First-principles data

Q: What does PW91 give for Ti2GeO6 (C2) (remark: doubtful: it includes the strain energy of another functional's geometry)?
A: The energy of mixing from GeO2 and TiO2 in the P3121 structure is -1.954 meV/atom.